{"compound": "amorphous HfO₂ with a surface OH density of 6.7 nm⁻²", "system": "surface Hf atom (bonded to 6 O, and to Se of the adsorbate; 3.3 Å below the adsorbate-free surface's top heavy atom) beside intact adsorbed H2Se, adsorbed at an areal density of 0.84/nm²", "method": "HSE06 ΔSCF on r²SCAN+rVV10 geometries", "remark": "its lab check passed, but had no case like this; one small patch, and a learned potential made the glass; its calibration, in a metal, may not carry over; less sure for a transition metal in a compound", "Hf 4f7/2 BE (vs. E_vac of the adsorbate-free surface, one-point calibration to experiment) [eV]": 20.74}